Calculated properties

Crystal, Symmetry, System, Method, Remark, Result
Ag3Cu5, No. 38, -, r2SCAN, -, D_calc 9.687 g/cm³; average nearest-neighbour interatomic distance 2.603 angstrom; unit-cell parameter a 4.356 angstrom; unit-cell parameter b 5.476 angstrom; unit cell dimension c 9.216 angstrom; mean Cu-site bond distance (CN = 12) 2.683 angstrom
Ag2HgSiS2Se2, Fmm2, -, PBEsol, -, E_f -0.29 eV per atom
Ta2Zr3HfN6, No. 5, -, r2SCAN, -, average volume per atom 11.5 Å3/atom
Mg3Ba3Sb2AsH3, No. 146, -, MACE-MPA-0 (machine-learned potential), -, modulus of rigidity (Hill average) 24.94 GPa; VRH-averaged elastic modulus E 59.99 GPa; elastic stiffness constant C11 87.89 GPa; elastic stiffness constant C12 33.81 GPa; elastic stiffness constant C13 16.97 GPa; elastic stiffness constant C33 33.47 GPa
Mg2CdSc6Hg3, Cmmm, -, PBEsol, -, lowest optical phonon frequency at Γ (imaginary shown as negative) 30.24 1/cm
C15 Co2Zr, No. 227, +0.8% uniaxial strain along [001], SevenNet-0 (machine-learned potential), -, elastic strain energy 0.313 meV/atom; applied uniaxial stress (σ > 0 for tension) 0.903 GPa
AlGaAsSb, Cc, -, PBEsol, -, lowest optical phonon frequency at Γ (imaginary shown as negative) 65.16 1/cm
CdLiTeI, No. 160, -, PBEsol, -, E_f -0.82 eV per atom
spinel zinc gallate, -, -0.5% uniaxial strain along [111], PBEsol, -, calculated minimum direct energy gap 2.682 eV
HgCu2SiSeS2Te, No. 8, -1.5% uniaxial strain along [100], PBEsol, -, average volume per atom 21.5 Å3/atom
Ca2Cs2Br5Cl, No. 38, -, PBEsol, doubtful, directionally averaged hole effective mass (harmonic mean) 1.292 m_e
InAg3Ba2, No. 8, -, HSE06, doubtful: it includes the strain energy of another functional's geometry, E_f -0.30 eV per atom